Computed values

one additional S atom incorporated in an amorphous WN matrix, one cell, rate-limiting saddle of the minimum-barrier percolation path, N at 2.17 Å, W at 2.25, 2.26, 2.58, 2.64 and 2.84 Å, without ZPE correction
functional: RPBE on rescaled r2SCAN geometries
remark: not checked against measurements; the glass itself settled at a site, which makes this unsure; a most stable site has a host atom moved to another place, and a lower one may have been missed; an unconverged hop may be higher; for H in metallic glasses such barriers are mostly above the measured ones; a learned potential made the glass
activation energy of diffusion: 3.89 eV

one additional B atom incorporated in an amorphous TaN matrix, in one cell, at the highest saddle of the easiest endless path, with nearby atoms N 2.02, N 2.09, Ta 2.14, Ta 2.20, Ta 2.21, Ta 2.36, Ta 2.43 Å away, without zero-point energy
functional: PBEsol on rescaled r2SCAN geometries
remark: not checked against measurements; a most stable site has a host atom moved to another place, and a lower one may have been missed; for H in metallic glasses such barriers are mostly above the measured ones; a learned potential made the glass
activation energy of diffusion: 2.95 eV